Calculated properties

With DFT-r2SCAN, we obtain for PbTi3O7 (P21/m) a ΔH$_{f}$ of -3.0 eV per atom.

With r²SCAN+rVV10, we obtain for a chemically disordered alloy of Zr$_{0.852}$Te$_{0.148}$Se$_{2}$ (P$\bar{3}$m1) a ΔH$_{f}$ of -1.3 eV per atom.

Calculations on In2AlSnSe6 (C2/c) with r²SCAN+rVV10 yield a ΔH$_{f}$ of -0.6 eV per atom.

With DFT-r2SCAN, we obtain for Ba4YMn3O12 (R-3m) a ΔH$_{f}$ of -2.8 eV per atom.

With DFT-r2SCAN, we obtain for a chemically disordered alloy of InAlN (75% In) (P6$_{3}$mc) a ΔH$_{f}$ of -0.4 eV per atom.

Calculations on ZrHf$_{4}$N$_{5}$ (I4/m) with DFT-r2SCAN yield a ΔH$_{f}$ of -1.9 eV per atom.

With r²SCAN+rVV10, we obtain for IrSrGe (P4/nmm) a ΔH$_{f}$ of -0.6 eV per atom.

Calculations on TmDyGeI$_{2}$ (R3m) with r²SCAN+rVV10 yield a ΔH$_{f}$ of -1.4 eV per atom.